{"compound": "calcium platinum aluminum germanide Ca2PtAl4Ge2", "space_group": "I4/mmm", "method": "DFT-r2SCAN", "germanium 4p occupation number per atom": 3.6, "centre of gravity of the occupied Ge 4p states with respect to the Fermi energy [eV]": -3.00}
{"compound": "scandium cobalt germanide ScCo3Ge2", "space_group": "C2/m", "method": "DFT-r2SCAN", "germanium 4p occupation number per atom": 3.2, "centre of gravity of the occupied Ge 4p states with respect to the Fermi energy [eV]": -3.77}
{"compound": "thallium neptunium titanium telluride Tl3NpTi2Te6", "space_group": "C2/m", "method": "r²SCAN+rVV10", "titanium 3d occupation number per atom": 2.7, "centre of gravity of the occupied Ti 3d states with respect to the Fermi energy [eV]": -2.07, "tellurium 5s occupation number per atom": 1.7, "centre of gravity of the occupied Te 5s states with respect to the Fermi energy [eV]": -11.49, "tellurium 5p occupation number per atom": 4.5, "centre of gravity of the occupied Te 5p states with respect to the Fermi energy [eV]": -3.01}
{"compound": "LaTiSn3 intermetallic", "space_group": "P63/mmc", "method": "DFT-r2SCAN", "lanthanum 5d occupation number per atom": 2.1, "centre of gravity of the occupied La 5d states with respect to the Fermi energy [eV]": -2.76, "lanthanum 4f occupation number per atom": 0.2, "centre of gravity of the occupied La 4f states with respect to the Fermi energy [eV]": -1.33, "titanium 3d occupation number per atom": 3.0, "centre of gravity of the occupied Ti 3d states with respect to the Fermi energy [eV]": -1.62}
{"compound": "aluminum americium chloride Al2AmCl8", "space_group": "P2/c", "method": "r²SCAN+rVV10", "chlorine 3p occupation number per atom": 5.4, "VBM-referenced center of mass of the occupied Cl 3p partial DOS [eV]": -5.33}
{"compound": "CaIrZn4 intermetallic", "space_group": "Pmma", "method": "DFT-r2SCAN", "iridium 5d occupation number per atom": 8.7, "centre of gravity of the occupied Ir 5d states with respect to the Fermi energy [eV]": -2.63, "zinc 3d occupation number per atom": 10, "centre of gravity of the occupied Zn 3d states with respect to the Fermi energy [eV]": -7.29}
{"compound": "Y2Zn7Ga intermetallic", "space_group": "P-4m2", "method": "DFT-r2SCAN", "yttrium 4d occupation number per atom": 2.6, "centre of gravity of the occupied Y 4d states with respect to the Fermi energy [eV]": -1.95, "zinc 3d occupation number per atom": 10, "centre of gravity of the occupied Zn 3d states with respect to the Fermi energy [eV]": -7.46, "gallium 4s occupation number per atom": 1.5, "centre of gravity of the occupied Ga 4s states with respect to the Fermi energy [eV]": -6.69}
{"compound": "Sc2Ba3TeO9", "space_group": "P63mc", "method": "DFT-r2SCAN", "barium 5p occupation number per atom": 5.9, "VBM-referenced center of mass of the occupied Ba 5p partial DOS [eV]": -10.70, "scandium 3d occupation number per atom": 1.3, "VBM-referenced center of mass of the occupied Sc 3d partial DOS [eV]": -2.07, "tellurium 5s occupation number per atom": 0.7, "VBM-referenced center of mass of the occupied Te 5s partial DOS [eV]": -9.02}
{"compound": "CoGa2Se4", "space_group": "P-3m1", "method": "r²SCAN+rVV10", "cobalt 3d occupation number per atom": 7.8, "centre of gravity of the occupied Co 3d states with respect to the Fermi energy [eV]": -1.45, "gallium 4s occupation number per atom": 1.1, "centre of gravity of the occupied Ga 4s states with respect to the Fermi energy [eV]": -8.24, "gallium 4p occupation number per atom": 1.7, "selenium 4p occupation number per atom": 4.4}
{"compound": "Ba3PoSe2", "space_group": "P-3m1", "method": "r²SCAN+rVV10", "barium 5p occupation number per atom": 6.0, "VBM-referenced center of mass of the occupied Ba 5p partial DOS [eV]": -12.70, "polonium 6p occupation number per atom": 5.4, "VBM-referenced center of mass of the occupied Po 6p partial DOS [eV]": -0.87, "selenium 4p occupation number per atom": 5.5, "VBM-referenced center of mass of the occupied Se 4p partial DOS [eV]": -1.55}
{"compound": "C12H12F6N2O4Si", "space_group": "P21/c", "method": "r²SCAN+rVV10", "nitrogen 2p occupation number per atom": 3.5, "VBM-referenced center of mass of the occupied N 2p partial DOS [eV]": -5.94, "hydrogen 1s occupation number per atom": 0.6, "VBM-referenced center of mass of the occupied H 1s partial DOS [eV]": -5.64, "silicon 3p occupation number per atom": 0.6, "VBM-referenced center of mass of the occupied Si 3p partial DOS [eV]": -4.66}
{"compound": "Cu2Sr3O4I2", "space_group": "I4/mmm", "method": "r²SCAN+U+rVV10", "copper 3d occupation number per atom": 9.3, "VBM-referenced center of mass of the occupied Cu 3d partial DOS [eV]": -3.91, "oxygen 2p occupation number per atom": 5.3, "VBM-referenced center of mass of the occupied O 2p partial DOS [eV]": -2.22, "iodine 5p occupation number per atom": 5.6, "VBM-referenced center of mass of the occupied I 5p partial DOS [eV]": -1.30}